We ran SOGGA on Li replacing Ag in Ag2Au10La (P-1) (1/4 substitution) and found that its density of states within about 0.4 eV of the Fermi level is 0.302 states/eV per atom.